r2SCAN+D3(BJ)-ATM run on monoclinic TaW4S8Se2 [Cm] finished: D(E) averaged from about 0.4 eV below to about 0.4 eV above EF = 0.223 states/eV per atom
HSE06 hybrid DFT run on (10-11)-oriented rhombohedral AgIn12Bi6 surface [R-3], 16.2 Å film finished: D(E) averaged from about 0.2 eV below to about 0.2 eV above EF = 0.396 states/eV per atom